[PBEsol+DMFT at 600 K] Zn2VO4 [Imma]: share of the density of states projected onto magnetic ions at the poorer edge of that gap = 0.00 %